Simulation summary

According to r²SCAN+rVV10, Mg2(SO4)S in Pna21 has a cell volume per atom of 15.6 Å³/atom.
According to r²SCAN+U, IrV₂O₅ in Pc, No. 7 has a cell volume per atom of 10.5 Å³/atom.
At the r²SCAN level, Fe₃Sn₆Ge in C2/m, No. 12 shows a modulus of rigidity (G) of 30 GPa and a Young's modulus E of 77 GPa.
According to G0W0 from HSE06, NaCuMnGeO₄ in Pc, No. 7 has a minimum direct quasiparticle gap within a single spin channel (G_0W_0, HSE06 starting point) of 2.13 eV, a CBM exchange splitting (G0W0, HSE06 starting point) of 0.32 eV, a G0W0 quasiparticle band gap with an HSE06 starting point of 2.07 eV and a VBM exchange splitting ΔEex (G₀W₀/HSE06) of 0.06 eV.
At the r²SCAN+rVV10 level, a (101)-oriented surface of Na₂CdTe₂ in Ibam, No. 72 shows a surface energy σ of 0.36 J/m².
According to r²SCAN+rVV10, a (10-17)-oriented surface of AsF₅ in R32, No. 155 has a surface energy σ of 0.10 J/m².
At the r²SCAN level, GaNbWO₆ in P2₁/c, No. 14 shows a cell volume per atom of 11.0 Å³/atom.
At the r²SCAN level, Ho8Ir24B5 in Pm-3m (remark: 4f moments left out) shows a total magnetic moment per atom of 0.00 Bohr magnetons per atom.
According to r²SCAN, TmSc₃O₆ in P-1, No. 2 has an enthalpy of formation of -3.87 eV/atom.
According to r²SCAN+rVV10, a (102)-oriented surface of YZrMn₂C₂ in P-4m2, No. 115 has a surface energy σ of 1.76 J/m².
At the r²SCAN level, Hf₄NiB in P2/m, No. 10 shows a calculated bandgap energy of 0.00 eV.
According to r²SCAN, MgVO₂ in I4₁/amd, No. 141 has an enthalpy of formation of -2.59 eV/atom.
At the r²SCAN level, Na₂Li₄Ti₄Te₉ in P3m1, No. 156 shows a cell volume per atom of 25.2 Å³/atom.
According to r²SCAN+U, NiInO₃ in Pnma, No. 62 has a total magnetic moment per atom of 0.20 Bohr magnetons per atom.
At the r²SCAN+rVV10 level, BaRhCuGe2 in I-4m2 shows a modulus of rigidity (G) of 25 GPa and a Young's modulus E of 66 GPa.
According to PBEsol with the coupling to phonons, Ti₄CN₃ in Pm-3m, No. 221 has a Sommerfeld coefficient of 10.20 mJ/(mol K²).
According to AFQMC on cohesion (against r²SCAN), Be₄AlO₄N in R-3m, No. 166 has an AFQMC correction to E_coh of -0.11 eV/atom.
According to r²SCAN+U+rVV10, VN2O7 in P21/c has a calculated bandgap energy of 1.13 eV.
According to r²SCAN+rVV10, BaZrSe₃ in Pnma, No. 62 has a modulus of rigidity (G) of 28 GPa and a Young's modulus E of 72 GPa.
According to r²SCAN, a (100)-oriented surface of NbV₂Mn₆ in Fmmm, No. 69 has a surface energy σ of 1.91 J/m².
At the r²SCAN level, Ba₃Zn₂O₅ in Pbca, No. 61 shows an enthalpy of formation of -2.32 eV/atom.
At the a test of r²SCAN+U's magnetic order (no splitting calculated) level, CrGe₂O₆ in Fdd2, No. 43 shows an average altermagnetic spin splitting (HSE06) of 0.000 eV.
At the r²SCAN level, La₄O₅ in P-3m1, No. 164 shows an enthalpy of formation of -3.40 eV/atom.
According to HSE06+D3, C₁₆H₂O₆N₁₆Se₁₈S₂ in P-1, No. 2 has an enthalpy of formation of 0.21 eV/atom.
According to r²SCAN+U, Gd₃TiO₆ in Ia-3, No. 206 has a ρ of 7.06 g cm⁻³ and an energy above the convex hull of competing phases of 80 meV per atom.
According to PBEsol, Ni₂Pd₃ in P4/nmm, No. 129 has an enthalpy of formation of 0.02 eV/atom.
At the r²SCAN+U level, CuNi₂PtO₅ in Cm, No. 8 shows a ρ of 7.95 g cm⁻³, an energy above the convex hull of competing phases of 50 meV per atom and a density of states at the Fermi energy of 0.21 per eV per atom.
At the r²SCAN level, NaSrGeNbO6 in R3 shows an enthalpy of formation of -2.61 eV/atom.
According to r²SCAN+rVV10, TlSbTe₂ in R-3m, No. 166 has a ρ of 7.21 g cm⁻³, an energy above the convex hull of competing phases of -23 meV per atom and a cohesion energy of 2.76 eV/atom. Experimentally, it has a density of 7.34 g/cm³ (X-ray density).
At the r²SCAN+U level, BaMgVF₆ in Pbcn, No. 60 (remark: the magnetic order is undecided) shows a site magnetic moment (max.) of 2.22 μ_B, a saturation magnetization of 0.00 T and an energy of the lowest non-ferromagnetic order relative to the ferromagnetic state of 0.0 meV per magnetic atom.
According to r²SCAN+U, Sr₄NiO₅ in Cmcm, No. 63 has an enthalpy of formation of -2.63 eV/atom.
According to r²SCAN, a (100)-oriented surface of CoNiB in Ima2, No. 46 has a surface energy σ of 2.63 J/m².